Calculated properties

Within r2SCAN+rVV10, the Fm-3m Pt(111)/Pm-3m LaCd(111) interface is found to have a work of separation per unit area of 3.92 J m⁻², a shortest film–substrate distance of 2.74 Å and a work function of Pt minus that of LaCd of 3.39 eV.
Within r2SCAN+rVV10 with HSE06 band edges, I-42m Cu2CdSnTe4(101) on P21/m HfSe3(101) is found to have a valence-band edge of Cu2CdSnTe4 above that of HfSe3 of -0.0664 eV and a conduction-band edge of Cu2CdSnTe4 above that of HfSe3 of -0.381 eV.
WSe2 on WSeS was studied in HSE06 with r2SCAN's spin-orbit shift, where its computed E_g(WSeS) equals 1.90 eV and its computed E_g(WSe2) equals 1.72 eV.
an I4/mmm K2HgO2(110)/I41/amd TiO2(101) stack, coincidence cell 3 was studied in r2SCAN+rVV10 with HSE06 band edges, where its valence-band edge of K2HgO2 above that of TiO2 equals 0.607 eV and its conduction-band edge of K2HgO2 above that of TiO2 equals 0.302 eV.
the Pm-3m RuAl(110)/P-4m2 InGaAs2(100) [zincblende (110)] interface was studied in r2SCAN+rVV10, where its shortest film–substrate distance equals 2.39 Å and its interface dipole barrier equals 0.520 eV.
OsSi3 on amorphous HfO2 was studied in r2SCAN with HSE06 band edges (remark: a learned potential made the glass; doubtful), where its p-type Schottky barrier equals 3.99 eV.
Cu(111) on a TiO2(110) (rutile structure) substrate was studied in r2SCAN+rVV10, where its film–substrate separation equals 1.80 Å.
the Pm-3m LiTl(100)/I41/amd YVO4(110) interface was studied in r2SCAN+rVV10, where its shortest film–substrate distance equals 1.87 Å and its interface dipole barrier equals -1.88 eV.
the R-3m LiPb(10-11)/P2/c GdTaO4(11-1) interface was studied in r2SCAN+rVV10 (remark: this method failed a lab check: work of separation), where its work of separation per unit area equals 0.961 J m⁻².
the F-43m GaP(110)/C2/m Sc2Si2O7(110) interface, coincidence cell 2 was studied in r2SCAN+rVV10, where its work of separation per unit area equals 0.620 J m⁻², its shortest film–substrate distance equals 2.01 Å and its interface dipole barrier equals 0.509 eV.
Within HSE06 with r2SCAN's spin-orbit shift, a MoSSe/GeS heterobilayer is found to have a computed E_g(GeS) of 2.38 eV and a computed E_g(MoSSe) of 1.94 eV.
Within r2SCAN+rVV10, the P63/mmc WS2(0001)/F-43m InP(110) interface, coincidence cell 3 is found to have a work of separation per unit area of 0.244 J m⁻², a shortest film–substrate distance of 3.18 Å and an interface dipole barrier of -0.0107 eV.
the P4/nmm SmSF(001)/F-43m BP(110) interface was studied in r2SCAN+rVV10, where its work of separation per unit area equals 0.256 J m⁻², its shortest film–substrate distance equals 1.98 Å and its interface dipole barrier equals -0.577 eV.
the TiN(100)–GaTe monolayer interface was studied in r2SCAN+rVV10, where its unrelaxed interfacial cleavage energy equals 0.517 J m⁻², its vertical separation d_z at the interface equals 3.23 Å, its contact work function equals 2.81 eV and its vacuum level shift on adding the 2D layer equals 0.961 eV.
C16 Al2Cu was studied in DFT-r2SCAN, where its total magnetic moment per atom equals 0.00 μB per atom.
Within r2SCAN+rVV10, the P63/mmc InGaO3(0001)/Fm-3m CeO2(111) interface is found to have a work of separation per unit area of 1.27 J m⁻², a shortest film–substrate distance of 1.87 Å and an interface dipole barrier of 0.356 eV.
Mg2ZnSe2S in Cmc21 was studied in DFT-HSE06, where its computed smallest direct band-gap energy E_g,dir equals 3.54 eV and its computed band gap with SOC equals 3.45 eV.
a P63/mmc MoS2(0001)/R-3m NaRhO2(0001) stack was studied in r2SCAN+rVV10 with HSE06 band edges, where its valence-band edge of MoS2 above that of NaRhO2 equals 0.163 eV and its conduction-band edge of MoS2 above that of NaRhO2 equals -1.64 eV.
a film of HfSi2 on ZnTe(110) was studied in r2SCAN with HSE06 band edges (remark: this method failed a lab check: a barrier's change between two contacts on one III–V crystal; this method failed a lab check: a barrier's change between two nitrides or other such compounds on Si or Ge), where its n-type Schottky barrier equals 0.935 eV and its p-type Schottky barrier equals 1.02 eV.
the C2/c Nb2O5(100)/I-42d AgAlTe2(101) interface was studied in r2SCAN+rVV10, where its work of separation per unit area equals 0.595 J m⁻², its shortest film–substrate distance equals 1.73 Å and its interface dipole barrier equals -0.530 eV.
the Im-3 IrP3(110)/I-42d CuInSe2(110) interface was studied in r2SCAN+rVV10, where its work of separation per unit area equals 1.48 J m⁻², its shortest film–substrate distance equals 2.27 Å and its interface dipole barrier equals -0.203 eV.
P63mc CdS(10-10) on P21/c TaON(11-1) was studied in r2SCAN+rVV10 with HSE06 band edges, where its valence-band edge of CdS above that of TaON equals 0.817 eV and its conduction-band edge of CdS above that of TaON equals -0.0684 eV.
a P6/mmm SrAg5(10-10)/P-3m1 CaMg2N2(0001) Schottky contact was studied in r2SCAN+rVV10 with HSE06 band edges (remark: this method failed a lab check: a barrier's change between two metals on one substrate), where its n-type Schottky barrier equals 2.54 eV and its p-type Schottky barrier equals 0.766 eV.
Within HSE06 with r2SCAN's spin-orbit shift, a CF/SbI3 heterobilayer is found to have a computed E_g(SbI3) of 2.42 eV and a computed E_g(CF) of 4.91 eV.
Within r2SCAN+rVV10, an arsenene/BiI3 heterobilayer is found to have an interface binding energy of 10.2 meV Å⁻², an interfacial distance of 3.71 Å and an interfacial dipole step ΔV of 0.0486 eV.
Within dielectric-dependent PBE0, amorphous Ca0.6Ta0.4O1.6 on 4H-SiC (remark: a learned potential made the glass) is found to have a computed band-gap energy of the gate insulator of 6.44 eV.
Within r2SCAN+rVV10, the P4/mbm Nb3Si2(110)/I4mm Pb2ZrTiO6(100) [perovskite (110)] interface is found to have a shortest film–substrate distance of 1.71 Å and an interface dipole barrier of 0.561 eV.
Within r2SCAN+rVV10, Pm-3m LuMg(110) on Pnma NiSi(111), fit 4 is found to have a shortest film–substrate distance of 2.50 Å.
Within r2SCAN+rVV10 with HSE06 band edges, the Y(10-10)–WS2 monolayer interface (remark: this method failed a lab check: a barrier's change between two contacts, against spectra) is found to have an n-type Schottky barrier of 0.632 eV and a p-type Schottky barrier of 1.43 eV.
P4/nmm BaZrN2(001) on P4mm PbTiO3(210) was studied in r2SCAN+rVV10 with HSE06 band edges, where its valence-band edge of BaZrN2 above that of PbTiO3 equals 1.24 eV and its conduction-band edge of BaZrN2 above that of PbTiO3 equals 0.361 eV.
InTi on amorphous ZrO2 was studied in DFT-r2SCAN (remark: a learned potential made the glass), where its work function of the separated electrode equals 3.55 eV and its work of separation with slabs frozen at the interface geometry equals 2.16 J m⁻².
Within DFT-r2SCAN, In2O6SnZn in R3 is found to have a work of adhesion at the interface with Ag(001) calculated with the r2SCAN functional of 0.81 J m⁻².